* Co(CO)3(NO) adsorbed on bare monoclinic ZrO2(-111), coverage 0.75 per nm², intact: r²SCAN+rVV10 shortest bond length between an O atom of the adsorbate and an Zr atom of the surface 2.18 Å, shortest bond length between an C atom of the adsorbate and an O atom of the surface 1.32 Å, largest C-O bond length change upon adsorption 0.131 Å, largest Co-C bond length change upon adsorption 0.107 Å, largest N-O bond length change upon adsorption 0.063 Å